{"formula": "amorphous SiO2 with 4.1 OH per nm²", "case": "reaction O-H* + O-GeH3* → (O)2GeH2* + H2 (later ligand exchange; following O-H* + Ge2H6 → O-GeH3* + GeH4; the grafted Ge is bonded to one O of the surface; GeH3 = germyl), 1.45 nm² cell", "xc": "r²SCAN+rVV10", "remark": "this method missed its lab check on barriers; may be largely strain; one patch of a glass that a learned potential made", "activation barrier [eV]": 2.00, "Eb,rev referenced to the adsorbed products [eV]": 1.55}
{"formula": "clean Ge(111) 2×2 surface with Ge adatoms", "case": "reaction SnCl4(g) → SnCl3* + Cl* (dissociative adsorption; SnCl3 goes to the Ge rest atom and Cl to the Ge adatom) at an adatom and the nearest rest atom (bare Ge and bare Ge), A = 1.66 nm² per surface cell", "xc": "RPBE//r²SCAN+rVV10", "remark": "r2SCAN+rVV10 missed its lab check on barriers", "Ea from the adsorbed state [eV]": 0.04, "apparent barrier referenced to separated reactants [eV]": -0.03, "ΔE‡_rev [eV]": 1.01}
{"formula": "β-Si₃N₄(0001) functionalized with 6.0 NH₂ and 6.0 NH per square nanometer", "case": "reaction N-H* + InCl3 → N-InCl2* + HCl (first ligand exchange), in-plane supercell area of 1.50 nm²", "xc": "HSE06-D3(BJ)//r²SCAN+rVV10", "remark": "r2SCAN+rVV10 missed its lab check on barriers", "activation energy Ea measured from the adsorbed state [eV]": 0.82, "E(TS) − E(separated reactants) [eV]": -1.37, "reverse energy barrier starting from an intermediate [eV]": 0.35, "overall ΔE‡ including the desorption step (greatest rise from any state to any that follows it) [eV]": 1.88}
{"formula": "otherwise H-covered Si(110)", "case": "reaction SiH3CH3(g) → SiH2CH3* + H* (dissociative adsorption) at two top atoms that face each other across a trough (bare Si and bare Si), 1.25 nm² cell", "xc": "HSE06-D3(BJ)//r²SCAN+rVV10", "remark": "r2SCAN+rVV10 missed its lab check on barriers", "Ea from the adsorbed state [eV]": 0.06, "apparent barrier referenced to separated reactants [eV]": -0.34, "ΔE‡_rev [eV]": 2.23, "overall barrier height, largest energy difference between any state and a later, higher one [eV]": 0.06}